DFT results

hybrid DFT (HSE06) gives a vacancy on the oxygen sublattice next to a niobium atom occupying a zirconium lattice site in monoclinic zirconia (charge -1, spin 1, on the O site with 4 Zr at a mean 2.21 Å, about C1 symmetry, nucleus: Nb with 6 O at 2.12 to 2.27 Å, part of the defect and with the most spin) (remark: transition-metal guests' couplings missed their lab check; the orbital term is left out, and may be large) an anisotropic hyperfine constant b of ⁹³Nb (A∥ = a + 2b) of 23.9 MHz.